Simulation summary

Formula  Symmetry  Theory  Theoretical minimum vertical band gap [eV]
KTlAl2F8  Cmmm  r²SCAN+D4  6.493